| compound | space group | case | method | result |
|---|---|---|---|---|
| TiSiC₂ | #186 | -0.75% uniaxial strain along [11-20] | r2SCAN | mean transverse strain 0.168 % |
| PbCd3S3Se | R3m | at 2 GPa | HSE06 | change in volume -3.613 % |